* cubic CoSn [No. 221]: DFT-LDA net moment 0.2 μB per atom
* rock-salt CsF, +4.5% biaxial strain in the (001) plane: HSE06@PBE calculated smallest direct gap 7.438 eV
* trigonal VSi<sub>4</sub>C<sub>4</sub>Sn [No. 156]: PET-OMat-S (machine-learned potential) volume 13 Å³ per atom
* orthorhombic AlNbTe<sub>4</sub> [No. 23], +2.25% shear strain between [010] and [001]: B3PW91 calculated smallest direct gap 1.583 eV